Calculations on an O atom (neighbours Ga at 1.80 Å (which has 3 O), Ga at 1.91 Å (4 O), Zn at 1.96 Å (4 O); 4.36 Å from the defect) at an O vacancy holding one H (charge 0; as H on metal; the missing O was bonded to 2 In and 2 Zn; nearest metals In at 2.0 Å, Zn at 2.2 Å, Zn at 2.2 Å, In at 2.2 Å and Ga at 2.7 Å) in amorphous InGaZnO4 of low density (5.24 g/cm³) with LAK on r2SCAN geometries (remark: a learned potential made the glass; it may ionize in a larger cell; this form is never the stable one in HSE06) yield a s-orbital spin population in the atom's PAW sphere of 0.006 electrons and a spin-up minus spin-down p occupancy of the atom's PAW sphere of 0.075 electrons.